Calculated properties

formula & space group & functional & result \\
\hline
tetragonal Sb2AlP2As & I-4m2, no. 119 & MACE-MPA-0 (machine-learned potential) & formation energy per atom 0.01 eV per atom \\
orthorhombic NbTi2ZrHfN5 & Imm2, no. 44 & PBEsol & volume 10.5 A^3/atom \\
Cd2SnSe2Te & I4/mmm & MACE-MPA-0 (machine-learned potential) & volume 26.9 A^3/atom \\
α-MgH2 & - & PBEsol+D3(BJ)-ATM & static dielectric constant 10.8 \\